Simulation summary

Q: What does DFT (r2SCAN) give for YZn3Ga (space group I4mm)?
A: The hyperbolic window width is 0.00 eV and the mean imaginary part of the interband dielectric function from 800 to 2500 nm is 25.

Q: What does hybrid DFT (HSE06) give for Ag2MgTeS4 (space group Imma)?
A: The calculated band gap with SOC is 0.00 eV.